DFT results

AlH2(N(CH3)2) adsorbate on the Al-terminated (100) surface of NiAl | rev-vdW-DF2 | minimum Al(ads)-Al(surf) bond distance 2.53 angstrom | closest Al(ads)–Ni(surf) contact 2.84 angstrom | closest N(ads)–Al(surf) contact 2.02 angstrom | closest H(ads)–Al(surf) contact 1.70 angstrom | internal Al-N bond length of the adsorbate 2.01 angstrom | internal C-N bond length of the adsorbate 1.48 angstrom
Al(CH3)2Cp adsorbed on Al-terminated D023-ZrAl3(110) | rev-vdW-DF2 (remark: some starts fell apart, so it may be short-lived) | minimum Al(ads)-Al(surf) bond distance 2.60 angstrom | closest Al(ads)–Zr(surf) contact 2.90 angstrom | closest C(ads)–Al(surf) contact 2.24 angstrom | maximum Al-C bond length within the adsorbate 2.21 angstrom | length of the longest C-C bond within the adsorbed species 1.45 angstrom